With SCAN+rVV10, we obtain for the CdLiCsO$_2$(0 1 0) surface in No. 2 (5.6 Å slab) a valence band maximum below the vacuum level of 3.81 eV.
With PBEsol, we obtain for RhLiKF$_6$ in No. 149 an elastic stiffness constant C$_{44}$ of 14.67 GPa, a maximum spin magnetic moment on a single atom of 0.589 Bohr magnetons, a Poisson's ratio (Voigt–Reuss–Hill average) of 0.309, a polycrystalline longitudinal sound velocity of 3.748 km s⁻¹, a transverse acoustic velocity v$_T$ in polycrystalline form of 1.970 km s⁻¹ and a Debye temperature (elastic) of 264.9 K.
Calculations on the (10-10) surface of Zr6ZnSb2 in P-62m (6.6 Å film) with PBEsol yield an E$_{vac}$ − E$_F$ of 3.82 eV.
With PET-OMat-S (machine-learned potential), we obtain for Sn incorporated on the Ge sublattice in ordered Ge$_{0.125}$Si$_{0.875}$ in No. 31 (1 out of 4) a substitution energy of 0.53 eV.
With EV93, we obtain for AuPd$_4$La$_2$Sb$_3$ in No. 115 a density of electronic states g(E) within roughly 0.4 eV on either side of the Fermi level of 0.451 states/eV per atom.
With mBEEF, we obtain for ScNiCuSn in F-43m a density of electronic states g(E) within roughly 0.4 eV on either side of the Fermi level of 0.391 states/eV per atom.
With PET-OMat-S (machine-learned potential), we obtain for Ni$_5$Co$_3$Nb$_4$ in No. 38 a volume of 12.9 Å³/atom.
Calculations on Al$_3$Zn$_6$Au$_2$AgLa$_{12}$ in No. 5 with r²SCAN+SOC yield a density of electronic states g(E) within roughly 0.4 eV on either side of the Fermi level of 0.833 states/eV per atom.
Calculations on Y substituting for Sr in SrMgPt2Zn in I-4m2 (1 in 5) with PBEsol yield a density of electronic states g(E) within roughly 0.4 eV on either side of the Fermi level of 0.380 states/eV per atom.
With LDA, we obtain for Nb incorporated on the Co sublattice in delafossite CoPtO$_2$ (1 out of 7) (remark: doubtful: the smearing may have much effect on the result) a total magnetic moment per cell of 0.000 Bohr magnetons and a maximum spin magnetic moment on a single atom of 0.000 Bohr magnetons.
With r²SCAN, we obtain for a neutral Ru-on-Ni antisite in RuNi4Al5 in P4/m (30-atom cell) a density of electronic states g(E) within roughly 0.4 eV on either side of the Fermi level of 0.424 states/eV per atom.
With BEEF-vdW, we obtain for ZrPo in P63/mmc a density of electronic states g(E) within roughly 0.2 eV on either side of the Fermi level of 0.375 states/eV per atom.
With PET-OMAD-S (machine-learned potential), we obtain for Sn substituting for Si in MgLaPdSi2 in I-4m2 (1 in 10) a substitution energy of 0.42 eV.
Calculations on the Ir$_2$ErSi$_2$(1 0 0) surface in No. 139 (4.0 Å slab) with HSE06 yield a magnetic moment per atom of 0.65 μ_B/atom.
Calculations on the BiCoTlCl$_6$(11-20) surface in No. 149 (10.0 Å slab) with r²SCAN (remark: doubtful: the cell isn't fully relaxed) yield a surface formation energy of 0.17 J/m^2.
With HSE06, we obtain for the FePtO$_2$(11-20) surface in No. 166 (6.9 Å slab) a density of electronic states g(E) within roughly 0.2 eV on either side of the Fermi level of 0.131 states/eV per atom, a degree of spin polarisation around E$_F$ of -55.80 % and a maximum spin magnetic moment on a single atom of 4.112 Bohr magnetons.
Calculations on Zr3CN in Imm2 with r²SCAN yield a transverse acoustic velocity v$_T$ in polycrystalline form of 4.252 km s⁻¹ and a Debye temperature (elastic) of 565.4 K.
With rVV10, we obtain for P substituting for Se (next to 3 Mo) in TiMo3Se6Te2 in Imm2 (1 in 12) a density of electronic states g(E) within roughly 0.4 eV on either side of the Fermi level of 0.535 states/eV per atom.
Calculations on the FeNaP(1 0 1) surface in No. 129 (9.8 Å slab) with PBEsol yield an E$_{vac}$ − E$_F$ of 4.08 eV.
With HSE06, we obtain for the (100) surface of La6AgGa in I4/mmm (5.3 Å film) an E$_{vac}$ − E$_F$ of 2.85 eV.
Calculations on Sn$_4$Zn$_3$AgBa$_2$ in No. 115 with r²SCAN yield a length of lattice vector a of 4.770 angstrom and a c lattice constant of 11.37 angstrom.
Calculations on Lu incorporated on the U sublattice in RuUSi in No. 62 (1 out of 8) with LDA (remark: doubtful: the cells may be in different spin or electronic states, so their differences needn't come from the stated change) yield a density of electronic states g(E) within roughly 0.4 eV on either side of the Fermi level of 1.440 states/eV per atom.
With optB86b-vdW, we obtain for In$_2$CuAuTe$_4$ in No. 82 a formation energy from the elements of -0.17 eV atom⁻¹.
With HSE06, we obtain for the (100) surface of FeSb2O6 in P42/mnm (7.0 Å film) a magnetic moment per atom of 0.45 μ_B/atom.
Calculations on the AgFrS(0 1 0) surface in No. 63 (13.7 Å slab) with HSE12 yield a computed minimum direct energy gap of 2.499 eV.
When ZnSiO3 (amorphous) is measured, the refractive index is 1.65 (at 589 nm). Calculations on zinc metasilicate (ZnSiO$_3$) in No. 62 with G0W0+BSE yield a BSE refractive index at 589 nm of 1.879.
Calculations on F substituting for O (next to 2 Al and 1 Pt) in PtAlO4 in I41md (1 in 16) with PBEsol yield a substitution energy of -1.44 eV.
Calculations on ZnCdMg$_3$S$_3$Se$_2$ in No. 8 with r²SCAN yield an electron band mass of 0.22 m_e.
With r²SCAN, we obtain for Fe substituting for Rh in Mg3TiRh4 in P4/mmm (1 in 16) a substitution energy of 1.82 eV.
Calculations on Sc incorporated on the Ge sublattice in β-molybdenum digermanide (1 out of 18) with r²SCAN yield a substitution energy of -0.48 eV.
With PBEsol, we obtain for MoW$_2$Nb$_8$ in No. 12 a volume of 16.9 Å³/atom.
With LDA, we obtain for a 2D sheet of germanium monoxide (GeO) in No. 44 (1-layer-thick film) (remark: doubtful: it includes the strain energy of another functional's geometry) a formation energy from the elements of -1.30 eV atom⁻¹.